Computed values

(100) Sc₂CoSi₂ surface (space group P4/mbm, no. 127), 12.2 Å film by HSE (remark: doubtful: it includes the strain energy of another functional's geometry) -> E_surf 1.93 J m-2
(010) ordered GeS₀.₄Se₀.₄Te₀.₂ surface (space group Cm, no. 8), 5.9 Å film by rev-vdW-DF2 -> E_surf 0.50 J m-2
CoNi2Sn4 (space group C2/m), (001) surface, 15.0 Å film by r²SCAN -> E_surf 0.91 J m-2
MgCd2S2Se (space group Imm2), (100) surface, 8.3 Å film by HSE -> E_surf 0.43 J m-2
(110) MnNi₂Zn surface (space group Fm3̄m, no. 225), 6.0 Å film by CHGNet 0.3.0 (machine-learned potential) -> E_surf 1.13 J m-2
NbRh8 (space group I4/mmm), (100) surface, 8.1 Å film by r²SCAN -> E_surf 2.61 J m-2
Ba2ZnAl2 (space group Immm), (010) surface, 10.3 Å film by HISS+SOC (remark: doubtful: it includes the strain energy of another functional's geometry) -> E_surf 0.73 J m-2
MgNi2In (space group P63/mmc), (10-10) surface, 3.7 Å film by r2SCAN+rVV10 -> E_surf 1.89 J m-2
(112̄0) U₂AsN₂ surface (space group P3̄m1, no. 164), 3.8 Å film by GGA-PBEsol -> E_surf 1.57 J m-2
(100) BaMg₂AgSi surface (space group I4mm, no. 107), 6.8 Å film by HSE (remark: doubtful: it includes the strain energy of another functional's geometry) -> E_surf 0.86 J m-2
(100) BaPtAuBiSb surface (space group P2₁/m, no. 11), 9.8 Å film by r²SCAN -> E_surf 0.57 J m-2
(110) MnCo₅ surface (space group P4/mmm, no. 123), 10.3 Å film by SevenNet-0 (machine-learned potential) -> E_surf 2.07 J m-2